Computed values

1. reaction Rh(MeCp)(chd)* + O* → Rh(cyclo[C(CH2)CHCHCHCH])(chd)* + OH* on Rh(111), chd: 1,3-cyclohexadiene: harmonic transition-state theory on rev-vdW-DF2 (remark: this method missed its lab check on barriers) 200 °C forward rate constant per site at unit coverages, log10(k/s⁻¹) 2.3, 300 °C forward rate constant per site at unit coverages, log10(k/s⁻¹) 4.1, 400 °C forward rate constant per site at unit coverages, log10(k/s⁻¹) 5.4, log10 of the backward rate constant in site⁻¹ s⁻¹ at 300 °C and unit coverages -11.8